DFT results

r²SCAN predicts that BH$_2$NO in #9 has a magnetic moment of 0.00 μB/atom. a fit to the RPA's screening (on r2SCAN's bands) gives AcAlN2 in P212121 a range-separation parameter μ of 1.36 Å⁻¹. r²SCAN gives LiNi$_4$O$_5$ in #12 (remark: the magnetic order is undecided) a magnetic moment of 0.10 μB/atom. r2SCAN+U gives Mg$_3$NiO$_4$ in #221 (temperature: 300, grain: 20) a 4-phonon to total scattering rate ratio τ$_{4ph}$⁻¹/τ$_{tot}$⁻¹ for heat-carrying modes (phonon BTE, r2SCAN+U, 300 K) of 5.7 % and a phonon mean free path at 50% cumulative lattice thermal conductivity at room temperature (BTE, r2SCAN+U) of 203.8 nm. r²SCAN predicts that Hf$_5$N$_8$Sc$_2$ in #139 has a calculated band-gap energy of 0.00 eV. r2SCAN+U predicts that B$_6$FeO$_{13}$Zn$_3$ in #8 (remark: the magnetic order is undecided) has a max. atomic moment of 3.35 μB, a saturation magnetization of 0.22 T and a FM stabilisation energy against the most favourable competing order of 0.0 meV per magnetic atom. a learned potential, quasi-harmonic to first order, on a structure that the potential relaxed and DFT didn't predicts that Cu$_3$Pt$_4$Sn in #166 has a direction-averaged linear CTE at room temperature (MLIP) of 11.0 ×10⁻⁶ K⁻¹, a mean linear thermal expansion coefficient from 300 to 1000 K predicted by a machine-learning potential of 11.2 ×10⁻⁶ K⁻¹, a Grüneisen parameter γ at room temperature (MLIP) of 2.43, a thermal pressure coefficient at room temperature from a machine-learning potential of 6.71 MPa/K, an axial thermal expansivity along a at room temperature using a machine-learned force field of 10.1 ×10⁻⁶ K⁻¹ and an α$_b$ (300 K, MLIP) of 10.1 ×10⁻⁶ K⁻¹. HSE06 predicts that KNbTe$_2$ in #160 has a calculated minimum direct band gap of 1.04 eV. r²SCAN predicts that Li2BC in P-6m2 has a magnetic moment of 0.00 μB/atom. r2SCAN+rVV10 predicts that LiMgNaS$_4$Si in #7 has a ΔE$_f$ of -1.32 eV atom⁻¹. r²SCAN predicts that O$_{12}$Pb$_6$U in #146 has a cell volume per atom of 15.7 Å3/atom. PBE0, of the electrons alone, at long wavelengths predicts that Br$_3$F$_{13}$Sr$_2$ in #2 has a n$_{max}$ − n$_{min}$ of 0.203 and a refractive index n of 1.435.